First-principles data

compound; system; theory; d(Zr_ads–N_surf), shortest [Å]; d(N_ads–Ti_surf), shortest [Å]; adsorption-induced elongation of the molecule's longest-stretched Zr-N bond [%]; adsorbate net charge from Bader analysis [e]
clean TiN(100) surface; tetrakis(dimethylamido)zirconium adsorbed, simulation cell cross-section 1.16 nm²; r2SCAN+rVV10; 2.33; 2.27; 8; -0.29